DFT results

compound & space group & method & result \\
\hline
orthorhombic Na₂LiGaP₂ & Cmce & DFT-r2SCAN & electron effective mass mn* (density of states) 2.0 m0; NC (300 K) 7.2e+19 per cm³; ΔE to next CB 0.00 eV; effective mass of a hole (m*h) 0.74 m0; hole density-of-states effective mass 1.2 m0; hole effective density of states (Nv) at room temperature 3.1e+19 per cm³ \\
triclinic C₂₄H₂₀Cl₂O₂ & P1̄ & DFT-HSE06 & theoretical Eg (direct) 3.64 eV; theoretical band gap in the presence of spin-orbit coupling 3.42 eV \\
monoclinic Sr₄Pd₄Sn₃ & C2/c & DFT-r2SCAN & dNN(Pd–Sn) 2.66 Å; dNN(Sr–Pd) 3.09 Å \\
orthorhombic Sc₆Ir₅Al & Immm & DFT-r2SCAN & principal component of the electric field gradient at the aluminum site -0.36 ×10²¹ V/m²; EFG asymmetry (Al) 0.43; size of the Al NMR quadrupolar coupling CQ 1.28 MHz; highest nuclear quadrupole resonance frequency of aluminum 0.371 MHz \\
cubic Sc₂InS₄ & Fd3̄m & DFT-r2SCAN & reflectivity for light of wavelength 450 nm 22 %; reflectivity for light of wavelength 550 nm 14 %; reflectivity for light of wavelength 633 nm 14 %; reflectivity for light of wavelength 650 nm 15 % \\
orthorhombic RbPuTeCl₂ & Cmcm & r2SCAN+rVV10 & spontaneous magnetization 0.34 T; spin polarization at EF 100 % \\
orthorhombic Sc₆Ru₅Ag & Immm & DFT-r2SCAN & ε′(633 nm) 0.79; imaginary part of the dielectric function at 633 nm 14 \\
tetragonal SrMg₂Pd₂ & I4/mmm & DFT-r2SCAN & unscreened Drude plasma energy 5.30 eV; lowest principal unscreened plasma frequency 5.08 eV; ħω of the lowest plasmon 6.59 eV; −ε1/ε2 at 633 nm 1.0; solar absorptance at zero transmittance 32 %; visible light transmission (VLT) through a 10 nm film 40 % \\
monoclinic VO₂F & Cc & DFT-r2SCAN & C44 66.4 GPa; C55 31.0 GPa; C66 64.4 GPa; C15 -11.5 GPa; C25 -0.8 GPa; C35 -13.9 GPa \\
hexagonal Sm₃WO₆(BO₃) & P6₃ & DFT-r2SCAN & effective mass of conduction electrons within the a–b plane 4.6 m0; me* along c 1.8 m0 \\
rhombohedral Sr₂Au₃ & R3̄m & DFT-r2SCAN & DOS at the Fermi level 0.49 per eV per atom \\
trigonal TlCrSeO₆ & P312 & DFT-r2SCAN & N(EF) including spin-orbit coupling 0.03 per eV per atom \\
orthorhombic NpH₃ & Cmc2₁ & DFT-r2SCAN & 6d orbital population per Np atom (occupied states) 2.0; Np 6d-band center vs. VBM (occupied states) -3.91 eV; 5f orbital population per Np atom (occupied states) 4.2; Np 5f-band center vs. VBM (occupied states) -0.36 eV; 1s orbital population per H atom (occupied states) 1.0; H 1s-band center vs. VBM (occupied states) -3.88 eV \\
monoclinic Sn₆AsTe₃Se₂ & C2/m & r2SCAN+rVV10 & dNN(Sn–As) 2.90 Å; dNN(Sn–Se) 2.99 Å; dNN(Sn–Te) 3.09 Å \\
cubic La₆MgTe₈ & Fm3̄m & r2SCAN+rVV10 & plasma energy 3.43 eV; root-mean-square Fermi velocity 6.62 ×10⁵ m/s; ρλ 28.2 ×10⁻¹⁶ Ω m² \\
cubic SnSbF₆ & Fm3̄m & DFT-r2SCAN & L* (CIELAB colour) 26; color coordinate a* -16; CIELAB yellow-blue coordinate b* -4; chroma C* 16 \\